Simulation summary

Compound	Symmetry	Theory	Remark	Result	experiment
Al	Fm-3m	EAM (force field)	-	shear modulus (Hill average) 25.67 GPa; Young's modulus (Hill average) 69.10 GPa; elastic constant C11 104.6 GPa; elastic constant C12 59.97 GPa; elastic constant C44 28.17 GPa	shear modulus 26 GPa (fcc), Young's modulus 70 GPa (fcc), C11 108 GPa (fcc, single crystal, 298 K), C12 62.6 GPa (single crystal, 293 K, ultrasonic), C44 28.5 GPa (fcc)
Ag2AuI3	P-3m1	PBEsol	doubtful	density of states within about 0.2 eV of the Fermi level 0.229 states/eV per atom	-
TeMoO6	P4/mmm	PBE	doubtful	volume 14.0 Å³/atom	-
PbSnO2	Cmc21	rVV10	-	longest distance from O to its first shell of neighbours 2.536 Å	-